Calculated properties

crystal & symmetry & theory & bulk modulus [GPa] \\
\hline
YTiRuAg & P4mm & PET-MAD-S 1.6 (machine-learned potential) & 99 \\
K$_4$H$_4$TeS$_3$ & P1 & PBEsol & 17 \\